First-principles data

1. CoNiCu₃ (Imm2, No. 44): EAM (force field) lowest zone-center optical phonon frequency (negative if imaginary) 97.66 cm-1
2. Ba₂UCrO₆ (P4/mmm, No. 123), P4/mmm-type order, 67% pairs of dissimilar atoms: DFT-r2SCAN maximum local spin moment 2.780 μ_B